DFT results

| compound | space group | method | minimal coincident interface area (MCIA) with Si(111) at 2% tolerance [Å²] | misfit strain for the best simple lattice match to Si(111) [%] |
|---|---|---|---|---|
| Fe₂ScSi₂ | Pbcm, no. 57 | r²SCAN | 193 | 5.7 |
| SnHf₃O₈ | P2, no. 3 | r²SCAN | 180 | 7.7 |